According to HSE06, ZnBe2MgSe2S2 in P2 (remark: doubtful: it includes the strain energy of another functional's geometry) has a formation energy referenced to the P-42m phases of MgBe2ZnSe4 and MgBe2ZnS4 of 10.45 meV per atom.